Simulation summary

Compound & Case & Theory & Remark & ⁶⁷Zn quadrupolar coupling constant C_Q [MHz] \\
\hline
a-InGaZnO4 & Zn atom (bonded to 5 O; to 4 O without the defect; 3.97 Å from the defect) at an O vacancy (charge +2; the missing O was bonded to 3 In; nearest metals In at 2.1 Å, In at 2.2 Å, In at 2.2 Å, Zn at 3.0 Å and In at 3.2 Å) & LAK on r²SCAN geometries & such values missed their lab check; a learned potential made the glass & -16.5 \\